DFT results

At the r2SCAN meta-GGA level, PbSbO2I in P2_1/m, No. 11 shows an electron effective mass of 0.72 m_e.
At the r2SCAN+D3(BJ)-ATM level, Na2YKI5Br in P1, No. 1 shows an electron effective mass of 2.39 m_e.